1. monoclinic silicon(IV) oxide (SiO<sub>2</sub>) (space group Cc, monoclinic), (001) in-plane biaxial strain of +1.5%, no out-of-plane cell relaxation: PBEsol (remark: doubtful) hole eff. mass (directional harmonic avg.) 2.316 m_0
2. rhombohedral Li<sub>2</sub>SiWO<sub>6</sub> (space group R3, rhombohedral): PBEsol (remark: doubtful: two programs disagree under PBEsol) hole eff. mass (directional harmonic avg.) 1.794 m_0
3. orthorhombic SnSSe (space group Ima2, orthorhombic): optB88-vdW (remark: doubtful) hole eff. mass (directional harmonic avg.) 0.593 m_0
4. monoclinic ordered Cs<sub>1.5</sub>Rb<sub>0.25</sub>K<sub>0.25</sub>AgP (space group Cm, monoclinic): r2SCAN hole eff. mass (directional harmonic avg.) 1.433 m_0
5. tetragonal strontium nickel tungstate, -1% [001] uniaxial strain: PBEsol (remark: doubtful) hole eff. mass (directional harmonic avg.) 0.711 m_0
6. C15H30InN3O3S3 (space group P-1): r2SCAN+D3(BJ) (remark: doubtful) hole eff. mass (directional harmonic avg.) 4.630 m_0
7. YAlO3 (space group Pnma), +1% biaxial strain in the (100) plane: LAK hole eff. mass (directional harmonic avg.) 1.089 m_0
8. C6H18AlCl3N2 (space group Pnma), +2% uniaxial strain along [100], other dimensions held: optB88-vdW (remark: doubtful) hole eff. mass (directional harmonic avg.) 3.298 m_0